At the r2SCAN meta-GGA level, a stack of monoclinic HfO2(010) between TiN(001) electrodes (interface 1) (remark: one small model of the interface; the same calculation in HSE06 failed its lab check) shows an electron Schottky barrier height at the metal/oxide interface of 0.77 eV.